Calculated properties

hybrid DFT (HSE06) gives an N dangling bond (back-bonded to two Si) near the SiO2/Si3N4 interface (within non-crystalline Si3N4, 0.4 Å from interface no. 1) (remark: one site in one model; the glass itself may hold the carrier; this method missed its lab check) an ε(0/-1) − E_VBM, a-Si3N4 of 0.77 eV.